First-principles data

[HSE06] Sr-Ta co-doped m-HfO₂ (P21/c), 3.12 cat% Sr and 6.25 cat% Ta, stress-free, Hf₂₉Ta₂SrO₆₄ SQS supercell, one configuration: mean strain-clamped static permittivity, electronic plus ionic = 17.8, ε_min^S (static, smallest principal value) = 14.7, intermediate principal component of the static permittivity tensor (clamped) = 18.4, largest principal low-frequency dielectric constant, clamped (fixed strain) = 20.2
[HSE06] β-gallium sesquioxide (C2/m, no. 12), Pb_Ga, charge 0, spin 1/2, on the Ga site with 6 O at a mean 2.00 Å, about Cs symmetry, nucleus: O with 2 Ga at 1.81 Å and 1 Pb at 2.19 Å, 2.19 Å from the atom with the most spin (remark: this charge is never the stable one): Fermi contact hyperfine coupling a_iso of ¹⁷O = -119 MHz, anisotropic ¹⁷O hyperfine coupling constant b (A∥ = a + 2b) = -16.2 MHz, ¹⁷O nuclear quadrupole coupling e²Qq/h = 6.44 MHz, ηQ = 0.19, integrated spin magnetization in the atom's Voronoi volume = 0.105 electrons, integrated s spin density inside the atomic PAW sphere = 0.014 electrons
[PBEsol] Ti site occupied by La in a stack of amorphous Al₂O₃ between two TiN(001) contacts with an extra 5.2 O per nm², distance to the outermost electrode plane 1.4 Å, interface 1, neighbours: 5 N, 1 O, sheet density 8.6×10¹³ cm⁻² (remark: one site in one model; the defect moves or rebonds away from this site): Bader charge of the La atom = 2.01 e
[RPBE] Mo at the coincidence interface of Ir(111) with cubic (3C) SiC(111) terminated by Si, areal solute density 1/0.77 nm⁻², commensurate 4:3 surface cells, θ = 30°, ε(SiC) = 1.9%, 1.9% (remark: the same calculation in r2SCAN missed its lab check; an idealized interface, with no sites tried inside the SiC; the conductor would break within itself first; includes a transfer of charge that parted faces wouldn't have): solute-induced change in the work of separation per solute atom in the Rice-Wang model, solute on the SiC side after fracture (negative = embrittling) = 2.41 eV
[HSE06-D3(BJ) on r2SCAN+rVV10 geometries] bilayer of WSSe (S-W-Se from the bottom) on WSSe (Se-W-S from the bottom) in AbA AbA stacking, -4% equibiaxial strain, bottom-up stacking notation, uppercase anions (remark: not checked against measurements; sensitive to the layer spacing, which this method didn't relax): total energy relative to the AbA BcB configuration = 122.59 meV per unit cell
[RPBE on r2SCAN geometries] trimolybdenum silicide (Pm3̄n, no. 223), manganese diffusing by the vacancy mechanism, on the Mo sublattice, in a pair with one Mo vacancy (remark: not checked against measurements; an upper bound; activation energies built on it missed their lab check): migration barrier in all three dimensions = 2.21 eV, energy of the highest solute–vacancy exchange transition state above the lowest-energy solute–vacancy pair = 1.78 eV
[TASK] O interstitial near the amorphous HfO₂/amorphous InGa₃Zn₂O₈ interface, depth 1.1 Å in amorphous InGa₃Zn₂O₈ measured from interface 1, bonds to 1 Hf and 1 O in the +2 charge state and to 1 Ga, 1 Hf and 1 In in the -2 state (remark: one site in one model; the same calculation in HSE06 missed its lab check): spacing of the (q/q−1) and (q+1/q) charge transition levels, U_eff = ε(q/q−1) − ε(q+1/q), at q = +1 = 0.28 eV
[rev-vdW-DF2//r2SCAN+rVV10] α-cristobalite SiO2(101) with 4.9 single silanols per nm², reaction O-H* + Ta(NtBu)(NEtMe)3 → O-Ta(NtBu)(NEtMe)2* + HNEtMe (first ligand exchange), 1.63 nm² cell (remark: not checked against measurements): energy of adsorption of the unreacted species (exothermic taken as negative) = -1.12 eV, E_rxn (non-interacting reactants to non-interacting products) = -1.35 eV, overall reaction energy at the most favourable site found (isolated reactants → isolated products) = -1.56 eV, relative energy of the adsorbed product state before desorption (separated reactants = 0) = -1.73 eV, energy of desorption of the volatile reaction product = 0.38 eV
[rev-vdW-DF2] formation of AlH* and N(CH₃)₃* from AlH(N(CH₃)₃)* on the NiAl(100) surface terminated by Al atoms (remark: this method missed its lab check; only an estimate, as no saddle converged): activation energy (Ea) relative to the adsorbed reactant state = 0.88 eV
[G0W0@ωB97X-D3(BJ)//ωB97X-D3(BJ)] gaseous Nb(NtBu)(OH)2, name: (tert-butylimido)dihydroxoniobium (remark: not checked against measurements): EB of occupied level 13 (numbered from the HOMO, degenerate levels grouped) = 15.2 eV, EB of occupied level 14 (numbered from the HOMO, degenerate levels grouped) = 16.6 eV, EB of occupied level 15 (numbered from the HOMO, degenerate levels grouped) = 17.5 eV, EB of occupied level 16 (numbered from the HOMO, degenerate levels grouped) = 22.3 eV, EB of occupied level 17 (numbered from the HOMO, degenerate levels grouped) = 22.5 eV, EB of occupied level 18 (numbered from the HOMO, degenerate levels grouped) = 26.4 eV
[PBEsol] a 6-atom Nb cluster on bare α-Al2O3(0001), unreacted with the surface (remark: the same calculation in r2SCAN+rVV10 missed its lab check; the flat form isn't level): total energy difference, heaped or upright configuration minus flat-lying configuration = -0.17 eV
[PBEsol] H/Si(001)-(2×1) (fully covered apart from the reacting sites), band of the rock of GeH3 bonded to Ge (2 modes per cell) at the reacting site after the step Ge2H6(g) → Ge2H5* + H* (at the two atoms of one dimer (bare Ge and bare Ge)), 2.4 nm² per periodic cell (remark: not checked against measurements; the product may have lower forms): IR intensity per cell with the field normal to the surface = 6.6 km/mol
[HSE06] an O vacancy near the interface of orthorhombic HfO2(100) on amorphous SiO2, 1.9 Å into the amorphous SiO2 from interface 1, at a site bonded to 2 Si (remark: one site in one model; this method missed its lab check): Fermi contact coupling of 29Si at the atom carrying the most spin, charge state +1 = -262.0 MHz
[HSE06 ΔSCF on r2SCAN geometries] amorphous InGaZnO_x (In/Ga/Zn molar ratio 2/1/2), O atom (of a hydroxyl; neighbours Ga at 1.98 Å (which has 4 O), In at 2.24 Å (5 O), In at 2.31 Å (6 O); H at 1.031 Å; 1.03 Å from the defect) at interstitial H (charge +1; as a hydroxyl; nearest metals In at 2.6 Å, In at 2.7 Å, Ga at 2.7 Å, In at 2.8 Å and In at 3.0 Å) (remark: a learned potential made the glass; without the cell's charged background, about 0.2 eV higher per unit of positive charge): oxygen 1s core-level binding energy minus its mean value in the film without defects = 1.29 eV
[BEEF-vdW on rev-vdW-DF2 geometries] bare Ti(0001) substrate, ordered monolayer of the carboxylic acid C13H26O2 (R-COOH → RCOO* + ½ H2, R = dodecyl), molecular coverage 4.49 nm⁻², 1 per periodic cell (remark: this kind of calculation missed its lab check; r2SCAN+rVV10's magnetism here may be an artefact; such changes were mostly too negative; a carboxylate has bent over, and binds through its carbon too; without spin, though the layer may be magnetic): WF shift vs. uncoated substrate = -1.30 eV
[HSE06] aluminium nitride, (Li_Al–Mg_Al) defect complex, charge -1, spin 1, about Cs symmetry, nucleus: Al with 4 N at 1.85 to 1.91 Å, 1.85 Å from the atom with the most spin, mean of 2 alike (remark: the isotropic part lacks core polarization): principal ²⁷Al hyperfine coupling of smallest magnitude = -13.3 MHz, intermediate-magnitude principal value of the ²⁷Al hyperfine tensor = -14.9 MHz, principal ²⁷Al hyperfine coupling of largest magnitude = -15.1 MHz
[HSE06] boron nitride (F4̄3m, no. 216), (Be_B–Hᵢ) defect complex, charge -1, spin 1/2, about C3v symmetry, nucleus: N with 3 B at 1.52 Å and 1 Be at 1.64 Å, 3.13 Å from the atom with the most spin (remark: this charge is never the stable one): atomic p spin population ρp (PAW sphere) = 0.007 electrons
[RPBE] interface model 2 of SiO₂ on Si(001), Si dangling bond (backed by three Si, a model of the Pb1 centre) near the interface, 1.1 Å into the Si from interface 2, total charge 0, reaction: Si• + HF → Si-F + H (remark: one path at one site in one model; the released atom ends up bonded, not free; an end point may not be fully relaxed; the products have a lower arrangement; not checked against measurements): energy change from the isolated neutral dangling bond and gaseous HF to the final state = 0.22 eV
[r2SCAN] beta-trisilicon tetranitride, (C_Si–Ge_Si) defect complex, M_tot = 1 μ_B at q = -1, M_tot = 0 μ_B at q = -2 (remark: such values missed their lab check): photoluminescence linewidth at 0 K for recombination of a valence-band hole with the defect in charge state -2 = 0.78 eV
[ωB97M-V with measured sublimation enthalpies and rev-vdW-DF2's formation energy of the solid] the reaction ScCp2Cl(g) + 5/14 Si3H8(g) → ScSi(s) + 2 CpH(g) + 1/14 SiCl2(g) + 6/7 HCl(g) (remark: this method missed its lab check): 298 K reaction enthalpy = 2.34 eV
[PBEsol on r2SCAN geometries] amorphous Hf₄₁Si₁₁N₄₈ with one added Si atom, atom relaxed after insertion at the largest voids, unweighted mean over sites (remark: the same calculation in r2SCAN missed its lab check; a learned potential made the glass; other atoms move most in some hops; single hops understate the barrier to diffusion): lowest single-hop migration barrier = 0.84 eV, transition-state solution energy for the easiest hop, relative to bulk silicon = 1.50 eV
[PBEsol on HSE06 geometries] tetragonal strontium titanium trioxide, Os_Ti, charge -1, spin 1/2, about C4h symmetry, nucleus: Ti with 6 O at 1.85 to 2.02 Å, 3.87 Å from the atom with the most spin, mean of 2 alike (remark: not checked against measurements; some of the distortion may be the host's own): CQ(⁴⁷Ti) = -9.90 MHz
[r2SCAN] amorphous indium gallium oxide with an atomic In:Ga ratio of 1:2, 12 O atoms (those within 4 Å of the defect) at an O vacancy (charge +2; the missing O was bonded to 1 In and 2 Ga; nearest metals In at 2.1 Å, Ga at 2.2 Å, Ga at 2.4 Å, Ga at 3.0 Å and Ga at 3.7 Å) (remark: not checked against measurements; a learned potential made the glass; includes a lasting rearrangement of the glass; without the cell's charged background, about 0.2 eV higher per unit of positive charge): mean initial-state O 1s core-level shift (CLS) in binding energy vs. the same atoms without the defect = 0.29 eV
[transition-state theory with Eckart tunneling on ωB97M-V//ωB97X-D3(BJ)] the gas-phase ligand exchange AlH(CH3)2 + SnCl4 → AlH(CH3)Cl + Sn(CH3)Cl3 (remark: not checked against measurements; overstated, as the saddle lies below the reactants): log10 k at 100 °C (high-pressure limit, k in cm³ molecule⁻¹ s⁻¹) = -15.1, log10 k at 200 °C (high-pressure limit, k in cm³ molecule⁻¹ s⁻¹) = -15.1, log10 k at 300 °C (high-pressure limit, k in cm³ molecule⁻¹ s⁻¹) = -15.0, log10 k at 400 °C (high-pressure limit, k in cm³ molecule⁻¹ s⁻¹) = -14.9
[DD-PBE0 on HSE06 geometries] InGaZnO4 (P2/m, no. 10), Tc substitutional on Ga, Ga and Zn ordered in rows, charge +1, spin 3/2, about Cs symmetry, nucleus: Tc with 5 O at 1.89 to 2.09 Å, part of the defect and with the most spin: integrated spin magnetization in the atom's Voronoi volume = 2.333 electrons
[r2SCAN on HSE06 geometries] HfO2 (Pca21), F on O's site next to N on O's site, charge -1, spin 1/2, on the O site with 3 Hf at a mean 2.10 Å and the O site with 4 Hf at a mean 2.18 Å, about C1 symmetry, nucleus: F with 3 Hf at 2.15 to 2.31 Å, part of the defect, 2.15 Å from the atom with the most spin (remark: this charge is never the stable one; the electron may be partly the host's own): integrated spin magnetization in the atom's Voronoi volume = 0.009 electrons
[HSE06 on r2SCAN geometries] amorphous indium zinc oxide with an atomic In:Zn ratio of 1:2, O atom (bonded to 1 In and 3 Zn; 2.88 Å from the defect) at an O vacancy (charge +2; the missing O was bonded to 4 Zn; nearest metals Zn at 2.0 Å, Zn at 2.1 Å, Zn at 2.3 Å, Zn at 2.5 Å and Zn at 3.5 Å) (remark: such values missed their lab check; a learned potential made the glass; includes a lasting rearrangement of the glass): oxygen-17 quadrupolar coupling C_Q = 1.82 MHz
[r2SCAN] rhombohedral perovskite lanthanum aluminium oxide, Re_Al: Bader charge of the Re atom in charge state -2 = 1.12 e
[RPBE ΔSCF on r2SCAN+rVV10 geometries] adsorbate-free Co(0001), surface Co atom (bonded to 9 Co, and to Cl of the adsorbate; level with the adsorbate-free surface's top heavy atom; one of 8 alike) beside reacted WCl6 (split into Cl4W (on Co) and 2 × Cl (on Co)), at a coverage of 1.19/nm² (remark: its lab check passed, but had no case like this; its calibration, in a metal, may not carry over; other products may be lower; about the mean of a spin-split line): Co 2p3/2 core-level binding energy (CLBE, Fermi-level reference, aligned to one measured peak) = 778.04 eV
[r2SCAN] amorphous InGaZnO_x (In/Ga/Zn molar ratio 3/2/1), O atom (bonded to 2 In and 2 Zn; to 2 In, 1 Ga and 2 Zn without the defect; 3.25 Å from the defect) at interstitial H (charge +1; as a hydroxyl; nearest metals In at 2.5 Å, Zn at 2.5 Å, Zn at 2.8 Å, In at 2.9 Å and In at 3.0 Å) (remark: such values missed their lab check; a learned potential made the glass): oxygen-17 quadrupolar coupling C_Q = -1.17 MHz, asymmetry parameter η of the electric field gradient tensor = 0.85
[HSE06] copper on the gallium site with added hydrogen near the interface of a-SiO₂ on a-InGaZnO₄, a-InGaZnO₄ side of interface 1, d = 2.8 Å (remark: one site in one model; the glass itself may hold the carrier; involves a charge at which the stack's own anions bond to each other; not checked against measurements): ε(+2/0) − E_VBM, a-InGaZnO₄ = 0.98 eV
[PBEsol ΔSCF on r2SCAN+rVV10 geometries] MgO(100) (clean surface), surface Mg atom (bonded to 5 O, and to F of the adsorbate; 0.1 Å above the adsorbate-free surface's top heavy atom) beside reacted NF3 (split into FN (on Mg and O) and 2 × F (on Mg)), at a coverage of 0.71/nm² (remark: its lab check passed, but had no case like this; other products may be lower): Mg 2p3/2 binding energy shift relative to the substrate peak = 0.97 eV